compound; space group; theory; bulk modulus [GPa]
Y6MoO12; R-3, #148; r2SCAN+rVV10; 159
MgRh6Si3Sb; P-6m2, #187; DFT (r2SCAN); 194
MoMn3B4; Pm, #6; DFT (r2SCAN); 242
CrSe2; P-3m1; r2SCAN+U+rVV10; 48
BaTiGe3O9; P-6c2; DFT (r2SCAN); 105
Zn2Si2As3P; C2, #5; DFT (r2SCAN); 81
CuAl7W12O48; P1, #1; DFT (r2SCAN); 33
Y16SnRu15O48; P-1, #2; DFT (r2SCAN); 201
CaCuVO4(OH); P212121; DFT (r2SCAN); 87
Zn4Cr3W(P2O7)4; P1; r2SCAN+U; 103
Ti3NbIn2; Cmmm; DFT (r2SCAN); 117
LaRuSi2; P21/m, #11; DFT (r2SCAN); 125
AgSbTe; C2/m, #12; r2SCAN+rVV10; 36
Ag2SiSeS2; Imm2, #44; r2SCAN+rVV10; 62
Sc16Cu32Ga15N; Im-3m, #229; DFT (PBEsol); 119
LuInO3; Ibca; r2SCAN+rVV10; 169
Mg2Ag5Sn; P4/mmm, #123; DFT (r2SCAN); 82
Y10C3Sb4; I4/mmm, #139; DFT (r2SCAN); 79
KBiO2; C2/c; DFT (r2SCAN); 33
Er4P3I; P63/mmc; DFT (r2SCAN); 74
Hf3Fe2Si3; Cmcm, #63; r2SCAN+rVV10; 162
NiAl2; Fm-3m; DFT (r2SCAN); 123
MgCdGe2As4; I-4, #82; DFT (r2SCAN); 60
La3Ni3Al; Cmcm, #63; DFT (r2SCAN); 64